Computed values

NaBC (No. 194) was studied in DFT-r2SCAN, where its bulk modulus B equals 144 GPa.
Within r2SCAN+D4, trigonal GST-147 is found to have a net magnetic moment μ of 0.0 μB per atom.
Within r2SCAN+rVV10, ScBe3As3 (R-3) is found to have an E$_{form}$ of -0.6 eV/atom.
Within strained cells' stresses (r2SCAN+rVV10), ordered AgGaSe$_{0.5}$S$_{1.5}$ (No. 5) is found to have a longitudinal elastic modulus (AMSET input) of 87 GPa.
Within DFT-r2SCAN, a (20-1)-oriented lanthanum dititanate surface (No. 12) is found to have a γ$_{surf}$ of 0.7 J m-2.
Tb$_3$FeB$_7$ (No. 63) was studied in DFT-r2SCAN (remark: 4f moments left out), where its maximum on-site magnetic moment equals 0.36 μ_B, its μ$_{0M}$ equals 0.05 T, its abs(P(E$_F$)) equals 13 % and its FM stabilisation energy against the most favourable competing order equals 6 meV per magnetic atom.
Ca2Ni(OH)6 (P21/c) (window: 50 180) was studied in DFT-HSE06, where its wavenumber of the most intense infrared band in the 50–180 cm⁻¹ region (HSE06) equals 150 1/cm, its HSE06 infrared intensity of the strongest line in the 50–180 cm⁻¹ range equals 431 km/mol per formula unit, its total IR intensity per unit volume between 50 and 180 cm⁻¹ (HSE06) equals 6.45 km/mol per Å³, its IR intensity ratio I$_{peak}$/ΣI (strongest line within 50–180 cm⁻¹ over all lines in the full spectrum, HSE06) equals 6 % and its frequency of the highest optical mode at Γ calculated with the HSE06 hybrid functional, neglecting LO–TO splitting equals 3817 1/cm.
RhAuBi4 (P21/c) was studied in r2SCAN+rVV10, where its modulus of elasticity in shear equals 25 GPa and its E-modulus equals 68 GPa.